{"compound": "V_O–N complex near the Si(001)/Al2O3 interface", "system": "0.2 Å deep in a-Al2O3 from interface 1 (top (001) surface of Si)", "method": "HSE06 hybrid DFT", "remark": "one site in one model; not checked against measurements", "energy released on binding a free N atom, with the defect in charge state 0 both before and after [eV]": 5.87, "binding energy relative to an isolated N atom with the Fermi level at the Si valence band maximum (positive = bound) [eV]": 5.87, "binding energy referenced to a single N atom in vacuum (Fermi level midway between the Si VBM and CBM, positive for exothermic binding) [eV]": 6.28, "N detachment energy to a free atom (electron chemical potential at the Si conduction band bottom, positive if bound) [eV]": 6.84}
{"compound": "oxygen vacancy with an added nitrogen atom near the interface of Al2O3 deposited on Al0.25Ga0.75N(0001)", "system": "1.1 Å into amorphous Al2O3 from interface 2 (N face, (000-1), of Al0.25Ga0.75N)", "method": "HISS", "remark": "one site in one model; a nearby site is lower; a lower state of another sort isn't counted; a lower structure may be missing; not checked against measurements", "E_bind(N) (relative to the isolated atom, ε_F at the VBM of Al0.25Ga0.75N, positive if exothermic) [eV]": 3.08}
{"compound": "N-decorated V_O near the interface between amorphous SiO2 and monolayer MoS2", "system": "in the amorphous SiO2, 1.8 Å away from interface 1", "method": "r2SCAN+rVV10", "remark": "one site in one model; not checked against measurements", "energy released on binding a free N atom, with the defect in charge state 0 both before and after [eV]": 5.50, "passivation energy relative to a free N atom (positive for binding), mid-gap Fermi level of monolayer MoS2 [eV]": 5.60, "E_bind (free N atom reference, >0 = bound), E_F = E_CBM of single-layer MoS2 [eV]": 6.46}
{"compound": "V_O–N pair near the monoclinic HfO2(001)/amorphous SiO2 heterointerface", "system": "in the amorphous SiO2, 0.6 Å away from interface 1", "method": "HISS", "remark": "one site in one model; includes a wider rearrangement of the stack; not checked against measurements", "binding energy (positive if bound) relative to a free N atom (Fermi level at the VBM of monoclinic HfO2) [eV]": 2.96}
{"compound": "V_O with added N near the a-ZrO2/a-Al2O3 interface", "system": "in the amorphous Al2O3, 0.1 Å away from interface 1", "method": "HISS", "remark": "one site in one model; the defect moves or rebonds away from this site; a lower structure may be missing; not checked against measurements", "binding energy of N relative to a free N atom (positive if bound), Fermi level at midgap of amorphous ZrO2 [eV]": 1.56}
{"compound": "an O vacancy with added N near the interface of amorphous Al2O3 on β-Ga2O3(-201)", "system": "1.1 Å into the amorphous Al2O3 from interface 1", "method": "HSE06 hybrid DFT", "remark": "one site in one model; a lower structure may be missing; not checked against measurements", "energy released on binding a free N atom, with the defect in charge state +2 both before and after [eV]": 3.31, "binding energy (positive if bound) relative to a free N atom (Fermi level at the VBM of β-Ga2O3) [eV]": 3.98, "binding energy (positive if bound) relative to a free N atom (Fermi level at mid-gap of β-Ga2O3) [eV]": 3.59}
{"compound": "V_O with added N near the a-Hf0.5Zr0.5O2/a-SiO2 interface", "system": "in the amorphous Hf0.5Zr0.5O2, 1.2 Å away from interface 1", "method": "HSE06 hybrid DFT", "remark": "one site in one model; not checked against measurements", "energy released on binding a free N atom, with the defect in charge state 0 both before and after [eV]": 5.91, "E_b(N) at E_F = E_C of a-Hf0.5Zr0.5O2 (vs. free N atom, E_b > 0 means bound) [eV]": 9.23}
{"compound": "oxygen vacancy with an added nitrogen atom near the interface of Al2SiO5 deposited on GaN(0001)", "system": "0.8 Å into amorphous Al2SiO5 from interface 1 (Ga face, (0001), of GaN)", "method": "HSE06 hybrid DFT", "remark": "one site in one model; a lower structure may be missing; not checked against measurements", "energy released on binding a free N atom, with the defect in charge state +2 both before and after [eV]": 2.36, "E_bind(N) (relative to the isolated atom, ε_F at the VBM of GaN, positive if exothermic) [eV]": 2.36, "binding energy relative to an isolated N atom with the Fermi level at midgap of GaN (positive = bound) [eV]": 3.06}